| Crystal | Space group | Case | Functional | Remark | Result |
|---|---|---|---|---|---|
| the gas-phase dissociative electron attachment e⁻ + Zr(OH) → Zr + OH⁻ | - | - | B2GP-PLYP-D3(BJ)//ωB97X-D3(BJ) | not checked against measurements; spin-contaminated; an atom's spin-orbit lowering may be too small | 0 K thermochemical threshold energy 3.43 eV |
| gaseous GaCl2(NSi2H6) | - | name: dichloro(disilylamido)gallium | binary-encounter-Bethe (BEB) theory on Hartree-Fock orbitals with an ωB97M-V threshold | not checked against measurements | total ionisation cross section σ_ion for 12 eV electrons 0.254 Å²; total ionisation cross section σ_ion for 15 eV electrons 1.88 Å²; total ionisation cross section σ_ion for 20 eV electrons 6.30 Å²; total ionisation cross section σ_ion for 30 eV electrons 12.4 Å²; total ionisation cross section σ_ion for 50 eV electrons 17.0 Å²; total ionisation cross section σ_ion for 70 eV electrons 17.8 Å² |
| CuAu-I ordered In₀.₅Ga₀.₅As | P4̄m2 | complex formed by a H interstitial defect and a H interstitial defect, an ordered alloy, in its lowest form at each charge | HSE06 | not checked against measurements | lowest principal elastic dipole moment at charge 0 (positive sign: defect expands the lattice) 2.3 eV; median of the three elastic dipole tensor eigenvalues for the defect with charge 0 (positive when the crystal tends to expand) 2.3 eV; largest principal value of the elastic dipole tensor in charge state 0 (positive for lattice expansion) 2.6 eV |
| GaAs (F-43m) at a substitutional Zn doping level of 8.1×10²⁰ cm⁻³ (Ga-site dopant fraction x = 3.7%) | - | periodic array of neutral dopants, at the undoped r2SCAN lattice, no spin-orbit coupling | TASK on r2SCAN geometries | not checked against measurements | shift of the valence band maximum on doping, referenced to the host atomic cores 0.106 eV; Bloch character retained by the valence band edge 96 %; atom-projected weight of Zn at the valence band edge E_V 2.6 %; CBM energy of the doped crystal relative to the pristine CBM, after alignment at the host cores 0.066 eV; spectral weight retained by the conduction band edge 96 %; projection of the CBM state onto Zn 0.3 % |
| gas-phase dissociative ionization e⁻ + TiCp2Cl → TiCp2⁺ + Cl + 2 e⁻ | - | - | B2GP-PLYP-D3(BJ)//ωB97X-D3(BJ) | not checked against measurements | 0 K thermochemical threshold energy 10.09 eV |
| aqueous Ge(OH)₃-OGeH₃ + H₂O₂ reaction (Ge–O cleaved, etchant O–O bond preserved, GeO₂ cluster model) | - | 3 further explicit waters, etchant at 1 mol/L, associative path | r2SCAN-D4/SMD//B3LYP-D4 | this method missed its lab check | Gibbs energy of activation at 25 °C taken as the largest increase from the reactants or any preceding minimum 41.5 kJ mol⁻¹; log10 of the pseudo-first-order Eyring rate constant per bond in s⁻¹ at 25 °C and 1 mol/L etchant 5.5 |
| gas-phase dissociative ionization e⁻ + AlH(NEt2) → AlH⁺ + NEt2 + 2 e⁻ | - | - | PBE0-D3(BJ)//ωB97X-D3(BJ) | not checked against measurements | 0 K thermochemical threshold energy 10.60 eV |
| baddeleyite-type hafnium oxide | - | Ru atom occupying a Hf lattice site, in the growth that favours it most, with chemical potentials relative to the elements of 0 eV for Ru and -7.82 eV for Hf | r2SCAN with HSE06 band edges | not checked against measurements | E_form at the VBM (q = +2) -1.18 eV; E_form at the VBM (q = +1) -0.48 eV; E_form at the VBM (q = 0) 1.52 eV; E_form at the VBM (q = -1) 4.33 eV; E_form at the VBM (q = -2) 8.32 eV; E_form at the VBM (q = -3) 13.45 eV |
| t-zirconia | - | C interstitial defect | DD-RSH-CAM | a lower state may be missing; this method missed its lab check | (+2/+4) charge transition level above the VBM 4.38 eV; (+2/+4) charge transition level below the CBM 2.29 eV; (0/+2) charge transition level above the VBM 4.75 eV; (0/+2) charge transition level below the CBM 1.91 eV |
| the gas-phase dissociation InBr3(CO)⁻ (in loosely held pieces) → InBr3⁻ + CO | - | - | ωB97M-V//ωB97X-D3(BJ) | not checked against measurements | ΔE_diss(0 K) 0.09 eV |
| near-interface Si dangling bond backed by three Si, HfSiO₄ on Si(001) | - | 0.6 Å into the Si from interface 1, the upper (001) face of Si against HfSiO4, total charge 0, reaction: Si• + HF → Si-F + H | RPBE | one path at one site in one model; the released atom ends up bonded, not free; more than one step, with one saddle converged; not checked against measurements | E_a,fwd 1.21 eV; backward barrier 0.36 eV |
| bare RuAl(110) | - | Cl atom (bonded to Al and 2 Ru of the surface; one of 3 alike) of reacted SiMeCl3 (split into CH3Si (on Al and Ru) and 3 × Cl (on Al and Ru)), coverage 1.00 per nm² | r2SCAN on r2SCAN+rVV10 geometries | other products may be lower | Bader effective charge of chlorine in the ground state -0.64 e; net Bader charge of the core-ionized chlorine atom, core-hole charge included -0.12 e; adsorbate's uptake of Bader electrons in response to core ionisation (overstates the charge transfer) 0.58 |
| gas-phase dissociation Zr(OMe)3(SMe) → Zr(OMe)3 + SMe | - | - | PBE0-D3(BJ)//ωB97X-D3(BJ) | not checked against measurements | dissociation energy at 0 K 3.57 eV |
| bare W(110) slab | - | reaction [C5H7O2]* + Mo(NtBu)2(NMe2)2 → NMe2* + [C5H7O2]Mo(NtBu)2(NMe2)* (Mo(NtBu)2(NMe2)2 = bis(tert-butylimido)bis(dimethylamido)molybdenum) at a full inhibitor layer of acetylacetone (enol) (bound by Hacac → C5H7O2* + ½ H2; 2.7 per nm²), 1.48 nm² cell | r2SCAN+rVV10 | - | transition-state Bader charge of the reacting W atom 0.13 e; transition-state Bader charge of the reacting O atom -1.17 e; transition-state Bader charge of the reacting Mo atom 2.26 e; transition-state Bader charge of the reacting N atom -1.15 e |
| gas-phase reaction MoHCp(CO)3 → MoCp(CO)3 + H | - | - | ωB97M-V//PBE0-D3(BJ) | not checked against measurements | heat of reaction, ΔH, at 298 K 281.1 kJ mol⁻¹ |
| SiH₃OCH(CH₂N(CH₃)₂)(CH₃) adsorbate on Ni–Si-terminated NiSi(111) | - | - | rev-vdW-DF2 | some starts fell apart, so it may be short-lived | shortest interfacial N–Si bond, adsorbate N to surface Si 2.13 angstrom; r_max(C–C), adsorbate-internal bonds 1.54 angstrom; longest C-N bond length in the adsorbate 1.50 angstrom; C–O bond distance in the adsorbate 1.43 angstrom; O–Si bond distance in the adsorbate 1.67 angstrom; longest Si-H bond length in the adsorbate 1.50 angstrom |
| oxygen vacancy (V_O) in amorphous indium gallium oxide with In:Ga = 1:1 | - | 180-atom sample no. 8, Fermi level at the conduction band minimum, against ½O2 | HSE06 (relaxed in HSE06) | a learned potential made the glass; not checked against measurements | E_form (q = 0, most stable site) 2.55 eV |
| CHCO/Cu(111) adsorption system | - | - | rev-vdW-DF2 | - | q_ads (Bader) -0.37 e; work function change upon adsorption at one adsorbate per 0.9 nm² -0.07 eV; highest adsorbate normal-mode frequency (harmonic approximation) 2996 cm⁻¹ |
| MoCl5 adsorbed on α-cristobalite SiO2(101) with 2.4 OSiMe3 and 2.4 OH per nm² | - | coverage 0.61 per nm², intact | ωB97M-V//r2SCAN+rVV10 | not checked against measurements; distant slab atoms move, so it may depend on the cell's size; one of several forms of this termination | energy of adsorption, negative when adsorption is favorable -0.94 eV |
| gaseous ZrCpF2⁺ | - | cation of: (cyclopentadienyl)difluorozirconium | ωB97M-V//ωB97X-D3(BJ) | - | spin multiplicity of the ground state 1 |
| Si dangling bond (back-bonded to two Ge and one O) near the HfO₂/SiO₂/Si₀.₇₅Ge₀.₂₅(001) interface with Si₀.₇₅Ge₀.₂₅ strained to Si | - | 0.4 Å into the Si0.75Ge0.25 from interface 4, the lower (001) face of Si0.75Ge0.25 against SiO2, total charge 0, reaction: among the atoms of Si-H + HCl, a step that breaks Si-H, O-H and Hf-Cl and forms Si-Cl and H-H | r²SCAN | one path at one site in one model; the products have a lower arrangement; not checked against measurements | E_final − [E(isolated neutral passivated site) + E(HCl, gas)] -0.50 eV |
| InGaZnO₄ in the amorphous state | - | O vacancy (charge +1; the missing O was bonded to 3 In and 1 Zn; nearest metals Zn at 1.8 Å, In at 2.2 Å, In at 2.4 Å, In at 2.5 Å and Zn at 3.0 Å) | r²SCAN | not checked against measurements; a learned potential made the glass; this form is never the stable one in HSE06 | root-mean-square width of the entire electron spin resonance spectrum arising from indium, gallium and hydrogen hyperfine interactions 68.5 mT; standard deviation of the full EPR spectrum due to In, Ga and H hyperfine splittings excluding the largest-contributing nucleus 15.9 mT; fractional spin participation ratio in a supercell of approximately 170 atoms 0.069 |
| a 3-atom Pt cluster on Ir(111) | - | unreacted with the surface | RPBE | the same calculation in r2SCAN+rVV10 missed its lab check | energy of the heaped or upright form less the flat-lying form 1.21 eV |
| MoI₂ (molybdenum diiodide) | Cmce | - | rev-vdW-DF2 | not checked against measurements | formation enthalpy (from solid Mo and I₂ gas) -0.62 eV/atom |
| wurtzite GaN | P63mc | Os on Ga's site, net spin 0 μB at charge +1 and 1 μB at charge 0 | HISS | this method missed its lab check | (0/+1) charge transition level above the VBM 3.16 eV; (0/+1) charge transition level below the CBM 0.90 eV |
| BaAu2Sb2 | P21/m | r2SCAN structure, axes b < a < c | r2SCAN + Boltzmann transport with a constant mean free path | this method missed its lab check; without dispersion, so weakly bound layers or chains may lie too far apart; so anisotropic that a polycrystal's value can lie far from the mean | Hall carrier density at 295 K from the absolute value of the average Hall coefficient 1.82 ×10²² cm⁻³; Hall mobility per nm of mean free path at 295 K 1.45 cm² V⁻¹ s⁻¹ |
| gas-phase dissociation ZnPh2⁺ → ZnPh + Ph⁺ | - | - | ωB97M-V//ωB97X-D3(BJ) | not checked against measurements | ΔE_diss(0 K) 3.06 eV |
| perovskite SrSnO3 | - | (001) film at +3% biaxial strain, space group Pnma, pseudocubic axes a ≤ b, single domain at 0 K and fixed strain | LDA | not checked against measurements | out-of-plane dielectric constant between fields of ±1 MV/cm 15.8; out-of-plane induced polarization at 1 MV/cm 1.31 μC/cm²; stored energy density at an out-of-plane field of 1 MV/cm 0.64 J/cm³ |
| gas-phase dissociation MoCp2(NH2)⁺ → MoCp2⁺ + NH2 | - | - | ωB97M-V//ωB97X-D3(BJ) | not checked against measurements | ΔE_diss(0 K) 3.01 eV |
| Y+Nb co-substituted ZrO₂ with the tetragonal P42/nmc structure (cation-site fractions: 6.25% Y, 6.25% Nb) | - | clamped to the polar phase's (001) plane at -2% biaxial strain, in its own lowest orientation, one quasi-random Zr28Y2Nb2O64 cell | r2SCAN+rVV10 | - | effective coordination number of Y 7.8; mean bond length at Y sites 2.304 angstrom; effective coordination number of Zr 6.7; mean bond length at Zr sites 2.148 angstrom; effective coordination number of Nb 4.3; mean bond length at Nb sites 1.919 angstrom |
| shorted MFM stack of WSi₂(110)/o-ZrO₂(001) (Pca21)/WSi₂(110) | - | 8 cation planes thick, tetragonal WSi2 strained to fit the film, abrupt single-domain model, polarization counted from cubic fluorite, planes counted from the interface that the polarization points away from | r2SCAN+rVV10 | not checked against measurements; the electrode is strained by up to 7.2% | Bader charge averaged over the cations in cation plane 7 2.68 e; Bader charge averaged over the cations in cation plane 8 2.39 e |
| amorphous In-Ga-Zn oxide (In:Ga:Zn = 1:1:2) | - | In atom (bonded to 5 O; 2.55 Å from the defect) at an O vacancy (charge +2; the missing O was bonded to 2 In and 2 Zn; nearest metals Zn at 1.7 Å, In at 2.6 Å, Ga at 3.0 Å, Zn at 3.1 Å and Zn at 3.2 Å) | HSE06 on r2SCAN geometries | such values missed their lab check, which had only other elements; a learned potential made the glass; includes a lasting rearrangement of the glass | QCC C_Q for In-115 127 MHz |